Computed values

Formula; Case; Functional; Remark; Result
GaN(10-10) with all top-layer Ga and N atoms singly terminated by NH2 and H, respectively; etch step *Ga + *NH2 + HCl(g) + H2O(g) → *Ga-Cl + H2O(g) + NH3(g) (HCl turning NH2 into NH3, with H2O as the proton's relay), 0.99 nm² cell; RPBE//r2SCAN+rVV10; not checked against measurements; "simultaneous adsorption energy of both reactant molecules (below zero when bound) -0.33 eV; reaction energy from separated reactants to separated products -0.97 eV; ΔE on going from isolated reactants to isolated products at the preferred site among those tested -1.06 eV; energy of reaction from infinitely separated reactants to surface-bound products prior to desorption -1.10 eV; total desorption energy of the two gaseous products 0.14 eV"
Ge(110), with one H on each top Ge atom; "etch step (*Ge)Ge(OH)3 + H2O(g) + NH3(g) → *GeH + Ge(OH)4(g) + NH3(g) (H2O breaking the last Ge-Ge back bond, with NH3 as the proton's relay; once the site has reacted with 2 H2O), 1.36 nm² cell"; rev-vdW-DF2//r2SCAN+rVV10; not checked against measurements; simultaneous adsorption energy of both reactant molecules (below zero when bound) -0.98 eV